- β-ZrF4(100) carrying one extra ZrF4 formula unit, reaction Zr(acnac)2* + 2 F* → ZrF2(acnac)2(g) (acnac = 4-iminopent-2-en-2-olate) at the added Zr atom (originally bonded to 6 F), A = 1.54 nm² per surface cell: RPBE//r2SCAN+rVV10 (remark: not checked against measurements) desorption energy of the etch product 0.27 eV